{"formula": "B2 TiCu", "sg": "Pm-3m", "case": "started as CsCl type", "xc": "PBEsol", "remark": "doubtful: it includes the strain energy of another functional's geometry", "energy relative to the P-6m2 phase [meV atom⁻¹]": -130.4}
{"formula": "chalcopyrite BeSiN2", "sg": "I-42d", "xc": "PET-OMat-S (machine-learned potential)", "energy relative to the P-6m2 phase [meV atom⁻¹]": -1112}
{"formula": "GaSe", "sg": "Fm-3m", "xc": "PBE+D3(BJ)", "remark": "doubtful", "energy relative to the P-6m2 phase [meV atom⁻¹]": 150.5}
{"formula": "3C-SiC", "xc": "PBEsol", "remark": "doubtful: it includes the strain energy of another functional's geometry", "energy relative to the P-6m2 phase [meV atom⁻¹]": -561.3}
{"formula": "ScAlN2", "sg": "Pna21", "xc": "PET-MAD-S 1.6+D3(BJ) (machine-learned potential)", "energy relative to the P-6m2 phase [meV atom⁻¹]": -92.56}
{"formula": "w-BN", "xc": "PBEsol", "remark": "doubtful: it includes the strain energy of another functional's geometry", "energy relative to the P-6m2 phase [meV atom⁻¹]": -17.10}
{"formula": "InSe", "sg": "F-43m", "xc": "r2SCAN+rVV10", "remark": "doubtful: it includes the strain energy of another functional's geometry", "energy relative to the P-6m2 phase [meV atom⁻¹]": 346.2}
{"formula": "wurtzite AlN", "sg": "P63mc", "xc": "PBE", "remark": "doubtful: it includes the strain energy of another functional's geometry", "energy relative to the P-6m2 phase [meV atom⁻¹]": -456.3}
{"formula": "TiZrN2", "sg": "R-3m", "xc": "PBEsol", "remark": "doubtful: it includes the strain energy of another functional's geometry", "energy relative to the P-6m2 phase [meV atom⁻¹]": -84.14}
{"formula": "SnSb", "sg": "P4/mmm", "xc": "PET-OMAD-S (machine-learned potential)", "energy relative to the P-6m2 phase [meV atom⁻¹]": -130.4}